First-principles data

Crystal & Symmetry & Theory & Result \\
\hline
Ti2Pt3Al & Cmmm & DFT (r2SCAN) & volume scaling exponent of the magnetic moment 4.14; bulk modulus B 197 GPa \\
CaLaNi2Al4 & Amm2 & DFT (r2SCAN) & electronic density of states at the Fermi level N(EF) 0.59 per eV per atom \\
Zn3Gd & Cmcm & DFT (r2SCAN) & net spin moment 1.89 Bohr magnetons per atom \\
Ni2Ce3B2N3 & I4/mmm & DFT (r2SCAN) & average interband contribution to Im(ε) in the 800–2500 nm range 25 \\